Simulation summary

With r²SCAN, we obtain for antiperovskite Sc3InN in Pm-3m a bulk modulus of 113 GPa.